{"compound": "Sn3Ge3Se5Te", "space_group": "P3m1", "method": "r²SCAN", "hole effective mass mh* harmonically averaged over directions [m0]": 0.468}